Computed values

According to r2SCAN on HSE06 geometries, the Zn-C pair (Zn(Al)–C(Al)) in corundum (Al2O3) (spin-1/2 center with charge -1 and roughly C1 symmetry) has a total net spin on aluminum atoms of 0.05 electrons, a total net spin on carbon atoms of 0.68 electrons, a total net spin on oxygen atoms of 0.27 electrons and a total net spin on zinc atoms of 0.00 electrons.
At the PBEsol on HSE06 geometries level, Mg on Al's site next to Y on Al's site in wurtzite AlN (P63mc) (charge +1, spin 1, about C1 symmetry) shows a total net spin on aluminum atoms of 0.04 electrons, a total net spin on magnesium atoms of 0.02 electrons, a total net spin on nitrogen atoms of 1.89 electrons and a total net spin on yttrium atoms of 0.05 electrons.